1. GaAl7N8 (Cm), N vacancy, site 4b at 0.15 0.25 0.17: HSE06 (remark: further charges may be stable) (1-/2-) defect level above the top of the valence band 5.17 eV, (1-/2-) defect level below the bottom of the conduction band 0.06 eV
2. SrFeP (P4/nmm): r2SCAN+rVV10 magnetic moment 0.00 μB per atom
3. Ca2AlSbO6 (P21/c), (001) surface, ending in 2 O over AlSb, from the bulk band edges: HSE06 conduction band minimum below the vacuum level 2.28 eV
4. Ti5Si3 (P63/mcm): r2SCAN distance between nearest titanium atoms 2.55 Å, NN Ti–Si separation 2.56 Å
5. Cu2CdSi0.25Ge0.75S4 (Pmn21), random alloy: r2SCAN mixing energy 0.6 meV atom⁻¹, regular-solution interaction parameter 0.025 eV per shared site, calculated density 4.54 g/cm3, (V − V_Vegard)/V_Vegard 0.0 %
6. MgNiO2(001) (P4/mmm), top layer MgO, then NiO, from the bulk band edges: HSE06 ionization energy 5.44 eV
7. Ag2SnTe2Se(110) (Cmc21), top layer SnTeSe, then Ag: r2SCAN+rVV10 surface formation energy 0.36 J/m²
8. Bi3SbGeTe7 (P-3m1), chemically disordered alloy: HSE06 calculated energy band gap 0.86 eV